DFT results

[r2SCAN+rVV10 with HSE06 band edges] P42/mnm TiO2(110) on C2/c Ta2O5(110): valence offset (film less substrate) = -0.639 eV, conduction offset (film less substrate) = -1.95 eV
[r2SCAN+rVV10] TiN(001) on BeAl2O4(100) (olivine structure) (remark: this method failed a lab check: a work of adhesion's change between two substrates): work of separation = 1.24 J/m², work of adhesion (at most twice the metal's surface energy) = 1.24 J/m², contact angle = 108 degrees
[r2SCAN+rVV10] rock-salt MgO(100)/cubic LaN(100): work of separation = 0.527 J/m², shortest distance across = 2.59 Å, interface dipole = 0.0123 eV
[r2SCAN+rVV10] trigonal SnS2(0001)/InSe(0001) [P63/mmc], lattice match 2: work of separation = 0.215 J/m², shortest distance across = 3.48 Å, interface dipole = -0.0224 eV